| Crystal | Space group | Case | Theory | Result | measured |
|---|---|---|---|---|---|
| In₂O₂(CO₃) | Cmcm, #63 | - | r2SCAN meta-GGA | electron effective mass 0.33 m_e | - |
| A15 Nb₃Os | Pm3̄n, #223 | - | r2SCAN meta-GGA | resistivity at 300 K of a square wire 8 nm wide in r2SCAN 33.3 μΩ cm | - |
| Cs₂SrHfO₄ | Pc, #7 | - | r2SCAN meta-GGA | calculated band gap 3.7 eV | - |
| wurtzite GaAs | P6₃mc, #186 | - | r2SCAN+rVV10 | density-of-states mass of the electrons 0.09 mₑ; electron mass in the lightest direction 0.08 mₑ; electron mass in the heaviest direction 0.12 mₑ; electrons' distance to the next band at their edge 0.06 eV; density-of-states mass of the holes 0.86 mₑ; hole mass in the lightest direction 0.46 mₑ | GaAs (zinc blende, F-43m): hole mass = 0.5 m_e; GaAs (zincblende, F-43m): electron mass = 0.066 m_e (300 K) |
| NaBa2BrO6 | Fm-3m | - | r2SCAN meta-GGA | magnetic moment 0.0 μB/atom | - |
| KSrHg₂ | P4/mmm, #123 | - | linear response in PBEsol | electron-phonon coupling λ 0.81 | - |
| CaNd₃ON₃ | P4/mmm, #123 | temperature: 600, doping: 20 | a constant relaxation time in PBE with spin-orbit coupling | Seebeck coefficient with 10²⁰ electrons per cm³ at 600 K from the bands alone -93 μV/K; Seebeck coefficient with 10²⁰ holes per cm³ at 600 K from the bands alone 187 μV/K | - |
| Hg₂I₂ClF | Cm, #8 | - | the Wannier-Mott model (on r2SCAN's masses and permittivity) | radius of the exciton by the Wannier-Mott model 5.7 Å; binding energy of the exciton by the Wannier-Mott model 0.304 eV | - |
| NiTeO4 | Cmmm | - | r2SCAN+rVV10 | magnetic moment 0.0 μB/atom | - |
| Li2HfN2 | P-3m1 | - | r2SCAN meta-GGA | hole mass in the heaviest direction 3.217 mₑ; holes' distance to the next band at their edge 0.00 eV | - |
| PrPdIn | P6̄2m, #189 | - | r2SCAN+rVV10, from the Fermi surface | mean plasma frequency 3.49 eV | - |
| Mg₂Pd | I4/mmm, #139 | - | r2SCAN meta-GGA | resistivity at 300 K of a square wire 8 nm wide in r2SCAN 15.2 μΩ cm | - |
| La₂SiH₂ | P3̄m1, #164 | - | r2SCAN meta-GGA | magnetic moment 0.0 μB/atom | - |
| HgIn2S4 | Fd-3m | - | r2SCAN+rVV10 | electron effective mass 0.10 m_e | - |
| C15 LaRh₂ | Fd3̄m, #227 | - | r2SCAN meta-GGA | density 10.22 g/cm³; energy above competing phases -92 meV/atom; cohesive energy 5.67 eV/atom; states at Fermi level 0.41 per eV per atom | - |
| BaIn₂H₂ | P3̄m1, #164 | - | r2SCAN meta-GGA | calculated band gap 0.0 eV | - |